With r2SCAN+U, we obtain for InVO2 (C2/m) an occupation n_2p per O atom of 5.0 and a centre of gravity of the occupied O 2p states with respect to the Fermi energy of -4.63 eV. Calculations on C8H5BrN4 (P2_1/c, monoclinic) with r2SCAN+rVV10 yield an occupation n_2p per C atom of 2.6, a barycentre of the filled part of the C 2p band referenced to the valence band edge E_v of -5.52 eV, an occupation n_1s per H atom of 0.7, a barycentre of the filled part of the H 1s band referenced to the valence band edge E_v of -6.18 eV, an occupation n_2p per N atom of 3.6 and a barycentre of the filled part of the N 2p band referenced to the valence band edge E_v of -3.75 eV. Calculations on InSn3 (P2_1/m, monoclinic) with r²SCAN yield an occupation n_5p per Sn atom of 2.4 and a centre of gravity of the occupied Sn 5p states with respect to the Fermi energy of -3.19 eV. With r²SCAN, we obtain for Sc2CrRu3 (P6_3/mmc, hexagonal) an occupation n_3d per Sc atom of 1.8, a centre of gravity of the occupied Sc 3d states with respect to the Fermi energy of -2.03 eV, an occupation n_3d per Cr atom of 5.0, a centre of gravity of the occupied Cr 3d states with respect to the Fermi energy of -2.07 eV, an occupation n_4d per Ru atom of 7.3 and a centre of gravity of the occupied Ru 4d states with respect to the Fermi energy of -2.73 eV. Calculations on Lu6Ni2Ga (Immm, orthorhombic) with r²SCAN yield an occupation n_5d per Lu atom of 2.1, a centre of gravity of the occupied Lu 5d states with respect to the Fermi energy of -1.82 eV, an occupation n_4f per Lu atom of 14, a centre of gravity of the occupied Lu 4f states with respect to the Fermi energy of -4.96 eV, an occupation n_3d per Ni atom of 8.8 and a centre of gravity of the occupied Ni 3d states with respect to the Fermi energy of -2.21 eV. Calculations on Sm4Si2O7Se3 (I41/amd) with r²SCAN yield an occupation n_4p per Se atom of 4.7 and a barycentre of the filled part of the Se 4p band referenced to the valence band edge E_v of -1.69 eV. Calculations on Cr2MnCo (P4mm, tetragonal) with r²SCAN yield an occupation n_3d per Cr atom of 5.1, a centre of gravity of the occupied Cr 3d states with respect to the Fermi energy of -2.18 eV, an occupation n_3d per Mn atom of 5.7, a centre of gravity of the occupied Mn 3d states with respect to the Fermi energy of -2.60 eV, an occupation n_3d per Co atom of 7.8 and a centre of gravity of the occupied Co 3d states with respect to the Fermi energy of -2.03 eV. With r²SCAN, we obtain for Cu5O(PO4)3 (P2_1/m, monoclinic) an occupation n_3d per Cu atom of 9.2, a centre of gravity of the occupied Cu 3d states with respect to the Fermi energy of -2.40 eV, an occupation n_3p per P atom of 1.0, a centre of gravity of the occupied P 3p states with respect to the Fermi energy of -6.08 eV, an occupation n_2p per O atom of 5.1 and a centre of gravity of the occupied O 2p states with respect to the Fermi energy of -4.00 eV. With r²SCAN, we obtain for Ag4AuGa (Amm2, orthorhombic) an occupation n_4p per Ga atom of 2.5 and a centre of gravity of the occupied Ga 4p states with respect to the Fermi energy of -3.53 eV. With r2SCAN+rVV10, we obtain for WMoSeS3 (P3m1, trigonal) an occupation n_5d per W atom of 5.0, a barycentre of the filled part of the W 5d band referenced to the valence band edge E_v of -3.47 eV, an occupation n_4d per Mo atom of 5.1, a barycentre of the filled part of the Mo 4d band referenced to the valence band edge E_v of -3.82 eV, an occupation n_4p per Se atom of 4.2 and a barycentre of the filled part of the Se 4p band referenced to the valence band edge E_v of -3.52 eV. Calculations on Li3FeH7 (Cm, monoclinic) with r²SCAN yield an occupation n_3d per Fe atom of 7.2, a barycentre of the filled part of the Fe 3d band referenced to the valence band edge E_v of -1.33 eV, an occupation n_1s per H atom of 1.3 and a barycentre of the filled part of the H 1s band referenced to the valence band edge E_v of -3.75 eV. Calculations on V(CN2)F (Cmcm, orthorhombic) with r2SCAN+rVV10 yield an occupation n_2p per F atom of 5.6 and a barycentre of the filled part of the F 2p band referenced to the valence band edge E_v of -5.70 eV. Calculations on C26H42Cl4N4O (P1, triclinic) with r2SCAN+rVV10 yield an occupation n_2p per C atom of 2.9, a barycentre of the filled part of the C 2p band referenced to the valence band edge E_v of -4.69 eV, an occupation n_1s per H atom of 0.7, a barycentre of the filled part of the H 1s band referenced to the valence band edge E_v of -5.17 eV, an occupation n_2p per O atom of 5.0 and a barycentre of the filled part of the O 2p band referenced to the valence band edge E_v of -3.12 eV. With r2SCAN+rVV10, we obtain for RaSrBr4 (R-3m, rhombohedral) an occupation n_4p per Br atom of 5.8 and a barycentre of the filled part of the Br 4p band referenced to the valence band edge E_v of -1.27 eV. With r²SCAN, we obtain for NiPd2Sn8 (P-1) an occupation n_5p per Sn atom of 2.4 and a centre of gravity of the occupied Sn 5p states with respect to the Fermi energy of -3.17 eV. With r²SCAN, we obtain for AgBi4F13 (I-4, tetragonal) an occupation n_2p per F atom of 5.6 and a barycentre of the filled part of the F 2p band referenced to the valence band edge E_v of -3.61 eV. Calculations on Sc4Mo2Al3C3 (C2/c, monoclinic) with r²SCAN yield an occupation n_2p per C atom of 3.3 and a centre of gravity of the occupied C 2p states with respect to the Fermi energy of -3.40 eV. With r²SCAN, we obtain for Ba2IrCuGa6 (R-3m) an occupation n_5p per Ba atom of 5.9, a centre of gravity of the occupied Ba 5p states with respect to the Fermi energy of -14.00 eV, an occupation n_5d per Ir atom of 8.1, a centre of gravity of the occupied Ir 5d states with respect to the Fermi energy of -3.10 eV, an occupation n_3d per Cu atom of 9.7 and a centre of gravity of the occupied Cu 3d states with respect to the Fermi energy of -3.55 eV. With r²SCAN, we obtain for Sc2Cu3Al (P6_3/mmc, hexagonal) an occupation n_3d per Sc atom of 1.9, a centre of gravity of the occupied Sc 3d states with respect to the Fermi energy of -1.88 eV, an occupation n_3d per Cu atom of 9.7, a centre of gravity of the occupied Cu 3d states with respect to the Fermi energy of -3.38 eV, an occupation n_3p per Al atom of 3.0 and a centre of gravity of the occupied Al 3p states with respect to the Fermi energy of -2.75 eV. Calculations on Eu2Pt2In (C2/c, monoclinic) with r²SCAN yield an occupation n_5s per In atom of 1.1, a centre of gravity of the occupied In 5s states with respect to the Fermi energy of -6.00 eV, an occupation n_5p per In atom of 2.1 and a centre of gravity of the occupied In 5p states with respect to the Fermi energy of -2.61 eV. Calculations on YCoNiB2 (I-4m2) with r²SCAN yield an occupation n_2p per B atom of 2.6 and a centre of gravity of the occupied B 2p states with respect to the Fermi energy of -3.73 eV. With r²SCAN, we obtain for Na2TeO4 (P2_1/c, monoclinic) an occupation n_5s per Te atom of 0.7, a barycentre of the filled part of the Te 5s band referenced to the valence band edge E_v of -9.23 eV, an occupation n_5p per Te atom of 1.3, a barycentre of the filled part of the Te 5p band referenced to the valence band edge E_v of -5.04 eV, an occupation n_2p per O atom of 5.1 and a barycentre of the filled part of the O 2p band referenced to the valence band edge E_v of -2.07 eV. With r2SCAN+rVV10, we obtain for Ca2Y4Sb3N2 (I4/mmm, tetragonal) an occupation n_2p per N atom of 4.3 and a centre of gravity of the occupied N 2p states with respect to the Fermi energy of -3.14 eV. Calculations on Ba4Ru3O10 (I4/mmm, tetragonal) with r²SCAN yield an occupation n_5p per Ba atom of 5.9, a centre of gravity of the occupied Ba 5p states with respect to the Fermi energy of -12.15 eV, an occupation n_4d per Ru atom of 5.9, a centre of gravity of the occupied Ru 4d states with respect to the Fermi energy of -3.96 eV, an occupation n_2p per O atom of 5.0 and a centre of gravity of the occupied O 2p states with respect to the Fermi energy of -3.97 eV. Calculations on CmSiO4 (I4_1/amd, tetragonal) with r²SCAN yield an occupation n_2p per O atom of 4.9 and a centre of gravity of the occupied O 2p states with respect to the Fermi energy of -2.57 eV. Calculations on NH4BeF3 (P2_1/c, monoclinic) with r2SCAN+rVV10 yield an occupation n_2p per N atom of 4.2, a barycentre of the filled part of the N 2p band referenced to the valence band edge E_v of -4.86 eV, an occupation n_1s per H atom of 0.4, a barycentre of the filled part of the H 1s band referenced to the valence band edge E_v of -5.03 eV, an occupation n_2p per F atom of 5.6 and a barycentre of the filled part of the F 2p band referenced to the valence band edge E_v of -1.40 eV. With r²SCAN, we obtain for TmCr4Al8 (I4/mmm, tetragonal) an occupation n_5d per Tm atom of 2.2, a centre of gravity of the occupied Tm 5d states with respect to the Fermi energy of -2.50 eV, an occupation n_3d per Cr atom of 5.1, a centre of gravity of the occupied Cr 3d states with respect to the Fermi energy of -2.47 eV, an occupation n_3p per Al atom of 2.2 and a centre of gravity of the occupied Al 3p states with respect to the Fermi energy of -3.69 eV. Calculations on Sc2Rh5AuB2 (P4/mbm, tetragonal) with r²SCAN yield an occupation n_2p per B atom of 2.5 and a centre of gravity of the occupied B 2p states with respect to the Fermi energy of -4.31 eV. Calculations on Ca2ZnGa (Fm-3m) with r²SCAN yield an occupation n_3d per Zn atom of 10, a centre of gravity of the occupied Zn 3d states with respect to the Fermi energy of -7.24 eV, an occupation n_4s per Ga atom of 1.6, a centre of gravity of the occupied Ga 4s states with respect to the Fermi energy of -5.74 eV, an occupation n_4p per Ga atom of 3.5 and a centre of gravity of the occupied Ga 4p states with respect to the Fermi energy of -1.19 eV. Calculations on LaLuO3 (R-3c, rhombohedral) with r²SCAN yield an occupation n_5d per La atom of 1.2, a barycentre of the filled part of the La 5d band referenced to the valence band edge E_v of -2.58 eV, an occupation n_4f per La atom of 0.2, a barycentre of the filled part of the La 4f band referenced to the valence band edge E_v of -1.78 eV, an occupation n_5d per Lu atom of 1.2 and a barycentre of the filled part of the Lu 5d band referenced to the valence band edge E_v of -2.74 eV. Calculations on Ba2CeAcSe4 (P2/m, monoclinic) with r2SCAN+rVV10 yield an occupation n_5f per Ac atom of 0.4, a centre of gravity of the occupied Ac 5f states with respect to the Fermi energy of -3.75 eV, an occupation n_4p per Se atom of 4.9 and a centre of gravity of the occupied Se 4p states with respect to the Fermi energy of -4.10 eV. Calculations on Cd2ScNbO6 (P21/c) with r²SCAN yield an occupation n_2p per O atom of 5.0 and a barycentre of the filled part of the O 2p band referenced to the valence band edge E_v of -1.91 eV.